Simulation summary

ZrTi2V3C6 [P-1] by HSE12s → electronic density of states near the Fermi level (within about 0.4 eV) 0.325 states/eV per atom
SrHf14Si9 [Cm], close pair by PBEsol → electronic density of states near the Fermi level (within about 0.4 eV) 0.523 states/eV per atom
V6IrNi [Pm-3] by r²SCAN+rVV10 → electronic density of states near the Fermi level (within about 0.4 eV) 0.942 states/eV per atom
ordered PtGe0.5Si0.5 [Pmc21], neutral V_Ge (site 1 of 2), 32-atom cell by PBEsol → electronic density of states near the Fermi level (within about 0.4 eV) 0.263 states/eV per atom
MnPd3Al4 [P4/mmm], Re substituting for Mn, 1 in 4 by PBEsol → electronic density of states near the Fermi level (within about 0.4 eV) 0.452 states/eV per atom, spin polarisation of the electronic states near the Fermi level -24.96 %, total spin magnetic moment of the cell 5.341 Bohr magnetons, largest atomic spin magnetic moment 2.273 Bohr magnetons
PuRuB4 [Cmmm], Hf_Pu, 1 in 4 by r2SCAN (remark: not the ground state) → electronic density of states near the Fermi level (within about 0.4 eV) 0.345 states/eV per atom, spin polarisation of the electronic states near the Fermi level 33.31 %, total spin magnetic moment of the cell 13.92 Bohr magnetons, largest atomic spin magnetic moment 4.241 Bohr magnetons
AuAl [P-31m] by rev-vdW-DF2 → electronic density of states near the Fermi level (within about 0.4 eV) 0.203 states/eV per atom
Hf2V2C3N [C2/m] by r2SCAN → electronic density of states near the Fermi level (within about 0.4 eV) 0.357 states/eV per atom
Cr2WMoC4 [Pmm2], Co_Cr (site 2 of 2), 1 in 8 by HSE06 → electronic density of states near the Fermi level (within about 0.4 eV) 0.218 states/eV per atom
TiW7 [Im-3m], Hf_Ti, 1 in 4 by HSE06 → electronic density of states near the Fermi level (within about 0.4 eV) 0.357 states/eV per atom
K2NbSnO6 [Fm-3m], Pb_Sn, 1 in 4 by HSE06 → electronic density of states near the Fermi level (within about 0.4 eV) 0.426 states/eV per atom
Hf3Ti2Ge3 [P63/mcm], Si_Ge, 1 in 12 by optB88-vdW → electronic density of states near the Fermi level (within about 0.4 eV) 0.555 states/eV per atom
Mo2VReS8 [Cm], Sb_S (site 6 of 8), 1 in 16 by rVV10 → electronic density of states near the Fermi level (within about 0.4 eV) 0.310 states/eV per atom
ordered Ta0.1875Nb0.8125 [Amm2] by r2SCAN → electronic density of states near the Fermi level (within about 0.4 eV) 1.353 states/eV per atom
YIn7 [Fm-3m], neutral O_i, 32-atom cell by r2SCAN → electronic density of states near the Fermi level (within about 0.4 eV) 0.457 states/eV per atom
HfNb2TiO8 [Cmm2], Pd_Ti, 1 in 4 by HSE06 → electronic density of states near the Fermi level (within about 0.4 eV) 0.055 states/eV per atom, spin polarisation of the electronic states near the Fermi level 83.99 %, total spin magnetic moment of the cell 4 Bohr magnetons, largest atomic spin magnetic moment 0.776 Bohr magnetons
Ti4VAl2C3 [R-3m] by HSE06 → electronic density of states near the Fermi level (within about 0.4 eV) 0.248 states/eV per atom
Mg4RhNi [P4/mmm], neutral Mg_Rh, 24-atom cell by LDA → electronic density of states near the Fermi level (within about 0.4 eV) 0.435 states/eV per atom
InAl5N3P3 [P3m1], neutral N interstitial, 48-atom cell by r²SCAN+D3(BJ)+SOC → electronic density of states near the Fermi level (within about 0.4 eV) 0.121 states/eV per atom
Hf2TiNi4Ge4 [Immm], neutral Ge_Ni, 33-atom cell by PBEsol → electronic density of states near the Fermi level (within about 0.4 eV) 0.495 states/eV per atom
Au2InSn3 [P-6m2], Sb_Sn (site 4 of 4), 1 in 18 by r2SCAN → electronic density of states near the Fermi level (within about 0.4 eV) 0.420 states/eV per atom
MnZnSnSe4 [Imma] by HSE06 → electronic density of states near the Fermi level (within about 0.4 eV) 0.093 states/eV per atom, spin polarisation of the electronic states near the Fermi level 51.13 %, largest atomic spin magnetic moment 4.544 Bohr magnetons
CaNi5Al7 [Imm2], neutral Ca_Al (next to 6 Al and 4 Ni), 26-atom cell by HSE03 → electronic density of states near the Fermi level (within about 0.4 eV) 0.377 states/eV per atom
Ta3In [Pm-3n], Ag_In, 1 in 8 by PBEsol → electronic density of states near the Fermi level (within about 0.4 eV) 1.206 states/eV per atom